DFT results

Crystal & Symmetry & System & Method & Remark & Result \\
\hline
wurtzite AlN & - & $\mathrm{Zr_{Al}}$-$\mathrm{O_{N}}$ complex, charge -1, spin 1/2, about Cs symmetry, nucleus: Al with 4 N at 1.88 to 1.90 Å, 5.32 Å from the atom with the most spin, mean of 2 alike & DD-PBE0 on HSE06 geometries & - & aluminum-27 nuclear quadrupole coupling eQV_zz/h 1.62 MHz; local spin population from Voronoi analysis 0.004 electrons \\
Pr-substituted polar orthorhombic HfO$_2$ with Pr on 6.25% of cation sites and 1.56% of the O sites vacant to compensate it & - & zero pressure, single Hf$_{30}$Pr$_2$O$_{63}$ SQS realization, uniform (no nucleation or domain walls) switching via Pbcm with through-plane O displacement past the cations & DFT-PBEsol & the same calculation in r2SCAN+rVV10 missed its lab check; real films switch at far lower fields & intrinsic E$_c$ from the steepest slope of the path (forward) 18.1 MV/cm; E$_c$ (intrinsic, max. path slope, backward) 18.0 MV/cm \\
O/Ru(0001) at θ = 1/4 ML, hcp hollow sites, (2×2) & - & band of the antisymmetric deformation of CH3 bonded to Si (mixed with the antisymmetric deformation of CH3 bonded to N; umbrella of CH3 bonded to N; 7 modes per cell) at the reacting site after the step SiMe3(NMe2) → SiMe3* + NMe2*, 1.0 nm² per periodic cell & r²SCAN+rVV10 & the product may have lower forms & band composition (share of the assigned motion) 79 % \\
OH-terminated α-cristobalite SiO$_2$(101) with 4.9 single Si-OH groups per nm² & - & band of the Si-O stretch of O bonded to Hf and Si (mixed with the Hf-O stretch of O bonded to Hf and Si; one mode per cell) at the reacting site before the step Hf-O-H* + Zr(NMe2)4 → Hf-O-Zr(NMe2)3* + HNMe2 (earlier: HfCl4 binds at O-H and loses Cl as HCl, then H2O replaces the grafted group's Cl with OH, releasing HCl (three times)), 1.6 nm² per periodic cell & rev-vdW-DF2 & such values missed their lab check in r2SCAN+rVV10 & harmonic wavenumber 1019 cm^-1 \\
monoclinic HfO2 & P21/c & C on O's site next to Ta on Hf's site, charge -2, spin 1/2, on the O site with 4 Hf at a mean 2.20 Å, about C1 symmetry & r²SCAN on HSE06 geometries & - & N↑ − N↓ summed over all C atoms 0.01 electrons; N↑ − N↓ summed over all Hf atoms 0.20 electrons; N↑ − N↓ summed over all O atoms 0.24 electrons; N↑ − N↓ summed over all Ta atoms 0.55 electrons \\
4H-SiC & - & $\mathrm{Ti_{Si}}$-$\mathrm{Si_{C}}$ complex, 4H polytype, charge +3, spin 1/2, on the quasi-cubic site of C and the quasi-cubic site of Si, about Cs symmetry, nucleus: Si with 3 C at 1.87 to 1.91 Å, 2.65 Å from the atom with the most spin, mean of 2 alike & r²SCAN on HSE06 geometries & the ground state is unsure & local spin population from Voronoi analysis 0.104 electrons \\
α-Al$_2$O$_3$ & - & $\mathrm{Co_{i}}$ center, charge +1, spin 1, about S6 symmetry, nucleus: O with 4 Al at 1.85 to 1.98 Å, 4.64 Å from the atom with the most spin, mean of 6 alike & DD-PBE0 on HSE06 geometries & - & ¹⁷O A$_{iso}$ -0.60 MHz; uniaxial hyperfine constant b of the oxygen-17 nucleus (A∥ = a + 2b) -0.17 MHz; ¹⁷O quadrupole coupling constant 2.38 MHz; local spin population from Voronoi analysis 0.001 electrons \\
hydroxylated wurtzite ZnO(0001), with 5.6 bridging OH per nm² & - & reaction O-InMe(dmp)* + H2O → O-In(OH)(dmp)* + CH4 (co-reactant's ligand exchange; following O-H* + InMe2(dmp) → O-InMe(dmp)* + CH4; the grafted In is bonded to one O and one OH of the surface; dmp = 3-dimethylaminopropyl), 1.08 nm² cell & RPBE//r²SCAN+rVV10 & r2SCAN+rVV10 missed its lab check on barriers; a higher saddle may lie on the way; other bonds change too; the polar slab has an unscreened field; the reference surface relaxed to a lower form & energy barrier measured from the adsorbed state 0.89 eV; saddle-point energy relative to the separated reactants 0.48 eV; reverse barrier height with respect to the products in their adsorbed state 1.15 eV; max(E$_j$ − E$_i$) over all states i and later states j of the reaction path, including the desorbed state 1.02 eV \\
(001)-oriented anatase TiO$_2$ after surface hydroxylation (4.7 × 10¹⁴ terminal OH groups/cm²) & - & O atom (in HI2OTi; bonded to H and Ti, and to Ti of the surface; donating an H bond to O) of the adsorbed product of the step O-TiI3* + H2O → O-TiI2(OH)* + HI (earlier: TiI4 binds at O-H and loses I as HI), areal coverage of 0.78 per square nanometer & r²SCAN on r²SCAN+rVV10 geometries & the real surface's full reconstruction is left out; the product may have lower forms & ground-state q$_{Bader}$(O) -1.27 e; net Bader charge of the core-ionized oxygen atom, core-hole charge included -0.84 e; change in adsorbate Bader electron population from the ground state to the core-hole state (overestimates electron transfer) 0.28 \\
amorphous In-Ga-Zn oxide (In:Ga:Zn = 2:1:3) & - & In atom (bonded to 5 O; 2.92 Å from the defect) at interstitial H (charge -1; as a hydroxyl; nearest metals Zn at 2.5 Å, Ga at 2.7 Å, Zn at 2.7 Å, In at 2.9 Å and In at 2.9 Å) & DFT (r2SCAN) & such values missed their lab check, which had only other elements; a learned potential made the glass; it may ionize in a larger cell; metals trap two of the electrons, and in HSE06 such forms are almost never as stable as charge +1; includes a lasting rearrangement of the glass & C_Q(¹¹⁵In) 310 MHz; quadrupole asymmetry parameter η 0.62 \\
sp²-bonded a-BN & - & reaction B-N + HCl → B-Cl + H-N of one molecule with one B-N bond, one representative bond, d(B–N) = 1.46 Å, forming ∠B–N–B = 121° and 129°, attacked B bound to 3 N, leaving N to 3 B & PBE0-D3(BJ) on r²SCAN+rVV10 geometries & the glass is a bond-switching model; the molecule splits at another bond first & calculated zone-center band gap of the reacted supercell 4.26 eV \\
N4 Si3 & P6$_3$/m & brittle cleavage parallel to the (11$\bar{2}$1) crystallographic plane, β-Si$_3$N$_4$-type structure, cleaved across a 0.52 Å interplanar gap, Si-terminated on both faces & DFT (r2SCAN) & - & traction at a rigid opening displacement of 1.05 Å 52.9 GPa; traction at a rigid opening displacement of 1.4 Å 32.8 GPa; traction at a rigid opening displacement of 1.9 Å 10.1 GPa; traction at a rigid opening displacement of 2.6 Å 1.62 GPa; traction at a rigid opening displacement of 3.6 Å 0.39 GPa \\
diamond cubic Si & - & $\mathrm{K_{Si}}$ center, charge state 0, 1 unpaired spin, K displaced from the lattice site & r²SCAN + T-matrix & not checked against measurements; leaves out scattering by the defect's spin or reorientation; rough, as an atom is too loosely held to be harmonic & lowest phonon scattering resonance frequency (sharp or broad) from phase-shift analysis 1.4 THz \\
the gas-phase protolysis TaH3Cp2 + HBr → TaH3CpBr + CpH & - & - & ωB97X-D3(BJ) & - & length of the newly formed Ta–Br bond in the first product 2.45 angstrom; Mayer's bond order for the new tantalum-bromine bond in the first-listed product 1.08; net atomic charge of Ta in the first product by Hirshfeld partitioning 0.35 e; r(H–C) for the bond formed in the second product 1.11 angstrom; BO_Mayer(H–C) of the new bond in product 2 0.92 \\
P adsorbate on a stepped Rh(211) slab & - & 1.4 × 10¹⁴ P atoms/cm², lowest-energy position & BEEF-vdW on rescaled rev-vdW-DF2 geometries & the same calculation in rev-vdW-DF2 missed its lab check on pure metals & phosphorus adsorption energy ΔE$_{ads}$ referenced to PH$_3$(g) − 3/2 H$_2$(g) (negative values are exothermic) -2.65 eV \\
bare Mo(110) surface & - & band of the umbrella of CH3 bonded to Al (one mode per cell) at the reacting site after the step AlMe3 → AlMe2* + Me*, 1.1 nm² per periodic cell & r²SCAN+rVV10 & such values missed their lab check in r2SCAN+rVV10; the product may have lower forms & harmonic wavenumber 1180 cm^-1; harmonic band position after H → D exchange 921 cm^-1 \\